DFT results

1. solid Ga(C3H9As)Br3 (C3H9As has SMILES C[As](C)C), molecular crystal, space group P21/m, 2 formula units per primitive cell: rev-vdW-DF2 average gallium–bromine bond length 2.355 Å, average gallium–arsenic bond length 2.470 Å, shortest intermolecular bromine–hydrogen contact distance 2.76 Å, shortest intermolecular bromine–carbon contact distance 3.78 Å, intermolecular d_min(H···H) 2.74 Å, shortest intermolecular bromine–gallium contact distance 4.30 Å